Computed values

When N substituting for O paired with a La monovacancy in A-type lanthanum oxide (charge +1, at a 4-fold site of O, C1 symmetry, local vibrational mode: the 3rd highest of 3) is calculated with RPBE at r²SCAN's lattice (remark: its lab check passed, but had no case like this), the harm. freq. is 649 cm-1. We ran HSE06 ΔSCF on r²SCAN geometries on an O atom (neighbours Ga at 1.81 Å (which has 4 O), Ga at 1.90 Å (3 O), Zn at 1.96 Å (4 O); 3.1 Å from the defect) at an O vacancy (charge 0; the missing O was bonded to 3 Ga; nearest metals Ga at 1.5 Å, Ga at 1.5 Å, Ga at 2.4 Å, Ga at 2.9 Å and Ga at 3.3 Å) in amorphous Ga-Zn oxide (Ga:Zn = 5:1) (remark: not checked against measurements; a learned potential made the glass) and found that its ΔBE(O 1s) relative to the O mean in the defect-free film is -0.50 eV. We ran rev-vdW-DF2 on the reaction SiH3CH3* → SiH2CH3* + H* on Si-terminated IrSi(011) (axes b < a < c) precovered with 2.5 CH2CHCH2 per nm² (slab cell with a surface area of 1.57 nm²) (remark: this method missed its lab check on clean surfaces' barriers) and found that its ETS − EIS, with the adsorbed reactant as initial state is 0.23 eV and its reverse activation barrier from the separately adsorbed products is 2.21 eV. We ran r²SCAN-D4/SMD//B3LYP-D4 with no outer waters on the aqueous equilibrium [TaO(OH)3(H2O)2] + C7H6O3 ⇌ [Ta(C7H4O3)(OH)3(H2O)] + 2 H2O (ligand, in any protonation state: salicylate) (remark: not checked against measurements, and ωB97M-V/SMD's mean absolute error on binding constants is 9.3 log units) and found that its log_10 K (25 °C) is 7.7. We ran HSE06 hybrid DFT on a Zr monovacancy in zircon-type ZrSiO4 (charge -1, spin 1/2, about C1 symmetry, nucleus: O with 1 Si at 1.61 Å and 2 Zr at 2.14 to 2.29 Å, 2.75 Å from the atom with the most spin) (remark: this charge is never the stable one; the state is in doubt) and found that its ¹⁷O principal hyperfine coupling constant (smallest in magnitude) is 2.87 MHz, its ¹⁷O A-tensor eigenvalue of intermediate magnitude is 3.02 MHz, its largest-magnitude principal value of the ¹⁷O hyperfine tensor is -9.40 MHz and its core-polarization contribution to the ¹⁷O isotropic hyperfine coupling constant is 3.18 MHz. We ran r2SCAN meta-GGA on Ge substituting for In in ordered In0.25Al0.75P in No. 215 (ordered alloy) and found that its unpaired-electron count n_unp at a net charge of +1 is 0.0 and its unpaired-electron count n_unp at a net charge of 0 is 1. When the product complex of the gas-phase silylation Al(N(CH3)2)3 + Si2H6 → Al(N(CH3)2)2(SiH3) + SiH3N(CH3)2 (singlet) is calculated with ωB97X-D3(BJ), the r(Al–N) of the scissile bond is 1.99 angstrom, the Mayer bond order for the aluminum–nitrogen bond that undergoes cleavage in the reaction is 0.58, the scissile Si–Si bond distance is 4.21 angstrom, the Mayer BO for the Si-Si bond that undergoes cleavage is 0.00, the Al-Si internuclear distance for the bond formed in going from reactants to products is 2.44 angstrom and the Mayer bond order for the aluminum–silicon bond established in the course of the reaction is 0.98. We ran r²SCAN+rVV10 on polar orthorhombic (Pca21) HfO2 with C on 3.12% of the anion sites and compensating vacancies on 3.12% of the O sites (stress-free, Hf32C2O60 cell) (remark: not checked against measurements) and found that its direction-averaged optical permittivity is 5.31. When MoSi2 in P6222 (C40 structure, in tension along [0001], other stresses relaxed) is calculated with r2SCAN meta-GGA (remark: treated as a metal, though r2SCAN gives it a small gap; past the first instability in r2SCAN), the [2-1-10] lateral strain at a longitudinal tensile strain of 30% is -3.6 % and the [2-1-10] lateral strain at a longitudinal tensile strain of 32.5% is -3.7 %. When the reaction Al(acnac)2* + F* → AlF(acnac)2(g) (acnac = 4-iminopent-2-en-2-olate) at the added Al atom (originally bonded to 5 F) on α-AlF3(01-12) with a single AlF3 ad-unit (1.92 nm² slab cell) is calculated with ωB97M-V//r²SCAN+rVV10 (remark: not checked against measurements), the energy change on desorption of the etch product is 3.66 eV. We ran r2SCAN meta-GGA on an O atom (bonded to 1 In and 2 Ga; to 2 In and 2 Ga without the defect; 2.00 Å from the defect) at interstitial H (charge +1; as a hydroxyl; nearest metals In at 2.5 Å, Ga at 2.6 Å, In at 2.6 Å, Ga at 2.8 Å and In at 2.8 Å) in amorphous In-Ga oxide (In:Ga = 2:1) (remark: such values missed their lab check; a learned potential made the glass) and found that its ¹⁷O quadrupolar coupling constant C_Q is 3.37 MHz and its EFG asymmetry parameter η is 0.58. When an O atom (bonded to 4 Zn; 2.88 Å from the defect) at an O vacancy holding one H (charge -1; as H on metal; the missing O was bonded to 5 Zn; nearest metals Zn at 2.0 Å, Zn at 2.0 Å, Zn at 2.2 Å, Zn at 2.4 Å and Zn at 2.5 Å) in amorphous oxide of Ga and Zn in the atomic ratio 1:5 is calculated with HSE06 on r²SCAN geometries (remark: such values missed their lab check; a learned potential made the glass; it may ionize in a larger cell; metals trap two of the electrons, and in HSE06 such forms are almost never as stable as charge +1), the ¹⁷O quadrupolar coupling constant C_Q is -2.63 MHz. When 4 IrF6 (g) + 10 SiH4 (g) → Ir4Si5 (s) + 5 SiF4 (g) + 18 H2 (g) + 4 HF (g) is calculated with ωB97M-V with measured sublimation enthalpies and rev-vdW-DF2's formation energy of the solid (remark: this method missed its lab check), the reaction enthalpy at 298 K is -63.37 eV. When the reaction O-H* + Sn(OMe)4 → O-Sn(OMe)3* + MeOH (first ligand exchange) on (101) face of α-cristobalite (SiO2) bearing 4.9 single silanols (≡Si–OH) per square nanometre (A_cell = 1.63 nm²) is calculated with r²SCAN+rVV10, the zero-point vibrational energy (ZPVE) correction to the barrier from the adsorbed state is -0.09 eV, the ΔZPE (separated reactants → transition state) is -0.05 eV, the vibrational zero-point contribution to the adsorption energy ΔE_ads in the pre-reaction complex is 0.03 eV and the ZPE contribution to ΔE_rxn (separated products relative to separated reactants) is -0.01 eV. We ran r2SCAN meta-GGA on Bi at the Σ9 (114)[1-10] symmetric tilt grain boundary in bcc Mo (substituting on the most open Mo site, one solute atom per 0.84 nm²) (remark: this method missed its lab check) and found that its E_seg relative to a substitutional site in bulk Mo (negative if bound) is -1.97 eV. We ran rev-vdW-DF2 on the reaction H2* → 2 H* on Si-terminated PtSi(011) (axes b < a < c) precovered with 15.8 Si per nm² (slab cell with a surface area of 1.58 nm²) (remark: this method missed its lab check on clean surfaces' barriers; the search may have missed a lower arrangement of the layer) and found that its ETS − EIS, with the adsorbed reactant as initial state is 0.68 eV and its transition-state energy relative to the gas-phase reactant is 0.61 eV.